First-principles data

Q: What does PBEsol (partly with r2SCAN force constants) + T-matrix and Boltzmann transport give for the point defect Sn(As) in GaAs (defect charge +1, spin moment 2 μB, concentration 1·10²⁰ cm⁻³, RTA solution at T = 300 K, neglecting scattering by free electrons and holes) (remark: the same calculation in r2SCAN missed its lab check on dopants that give free carriers; the defect's scattering is probably a little low; leaves out scattering by the defect's spin or reorientation; rough, as its electronic state depends on the k-points)?
A: The 50% accumulation frequency of the lattice thermal conductivity is 1.3 THz and the phonon mean free path (MFP) at which cumulative κ reaches 50% of the total is 190 nm.

Task: estimate the HSE06 (partly with r2SCAN force constants) + T-matrix and Boltzmann transport result for the N vacancy in InN (defects of charge +1 at 1×10²⁰ cm⁻³, 300 K, single-mode relaxation time approximation, no scattering by free electrons or holes) (remark: the same calculation in r2SCAN missed its lab check on dopants that give free carriers; the defect's scattering is probably a little low; a lower structure may have been missed; this charge state may not be the stable one).
Answer: 50% accumulation frequency of the lattice thermal conductivity 1.4 THz and phonon mean free path (MFP) at which cumulative κ reaches 50% of the total 230 nm

Q: What does PBEsol (partly with r2SCAN force constants) + T-matrix and Boltzmann transport give for the point defect Cl(i) in GaN (defects of charge +1 at 1×10²⁰ cm⁻³, 300 K, single-mode relaxation time approximation, no scattering by free electrons or holes) (remark: the same calculation in r2SCAN missed its lab check on dopants that give free carriers; the defect's scattering is probably a little low)?
A: The 50% accumulation frequency of the lattice thermal conductivity is 2.8 THz and the phonon mean free path (MFP) at which cumulative κ reaches 50% of the total is 120 nm.

Task: estimate the r2SCAN + T-matrix and Boltzmann transport result for the point defect Ca(In) in c-In2O3 (In(C2) site, q = +1, without phonon-carrier scattering, n_def = 1e20 cm⁻³, T = 300 K, RTA) (remark: this method missed its lab check on dopants that give free carriers; the defect's scattering is probably a little low).
Answer: 50% accumulation frequency of the lattice thermal conductivity 1.3 THz and phonon mean free path (MFP) at which cumulative κ reaches 50% of the total 130 nm

Q: What does PBEsol (partly with r2SCAN force constants) + T-matrix and Boltzmann transport give for the point defect As(Hf) in monoclinic HfO2 (defects of charge +1 at 1×10²⁰ cm⁻³, 300 K, single-mode relaxation time approximation, no scattering by free electrons or holes) (remark: the same calculation in r2SCAN missed its lab check on dopants that give free carriers; the defect's scattering is probably a little low; the host's anharmonic force constants fit less well than usual)?
A: The 50% accumulation frequency of the lattice thermal conductivity is 2.1 THz and the phonon mean free path (MFP) at which cumulative κ reaches 50% of the total is 41 nm.

Task: estimate the r2SCAN + T-matrix and Boltzmann transport result for the point defect Fe(i) in AlSb (defect charge +1, spin moment 3 μB, concentration 1·10²⁰ cm⁻³, RTA solution at T = 300 K, neglecting scattering by free electrons and holes) (remark: this method missed its lab check on dopants that give free carriers; the defect's scattering is probably a little low; leaves out scattering by the defect's spin or reorientation).
Answer: 50% accumulation frequency of the lattice thermal conductivity 1.3 THz and phonon mean free path (MFP) at which cumulative κ reaches 50% of the total 230 nm

Q: What does PBEsol (partly with r2SCAN force constants) + T-matrix and Boltzmann transport give for the point defect O(Te) in ZnTe (neutral, O relaxed off-center, defect concentration 1 × 10²⁰ cm⁻³, 300 K, RTA) (remark: the same calculation in r2SCAN missed its lab check)?
A: The 50% accumulation frequency of the lattice thermal conductivity is 0.86 THz and the phonon mean free path (MFP) at which cumulative κ reaches 50% of the total is 130 nm.